| Formula | Space group | Case | Method | Remark | Isotropic ⁹¹Zr hyperfine coupling a [MHz] |
|---|---|---|---|---|---|
| monoclinic ZrO₂ | No. 14 | F–Ge defect pair (Fᵢ–Ge_Zr), charge 0, spin 1/2, about C1 symmetry, nucleus: Zr with 7 O at 2.08 to 2.36 Å and 1 F at 2.15 Å, 2.21 Å from the atom with the most spin | DD-PBE0 on HSE06 geometries | a lower, rearranged state exists; the isotropic part is numerically unsure by about 3 MHz; the isotropic part lacks core polarization | 12.2 |
| HfZrO4 | Pc | Sc on Hf's site next to W on Hf's site, polar orthorhombic phase, Hf and Zr in alternate (001) planes, charge 0, spin 1/2, about C1 symmetry, nucleus: Zr with 7 O at 2.03 to 2.27 Å, 3.41 Å from the atom with the most spin | PBEsol on HSE06 geometries | hardly checked against measurements for such a metal; the isotropic part is numerically unsure by about 3 MHz; the isotropic part lacks core polarization | -8.02 |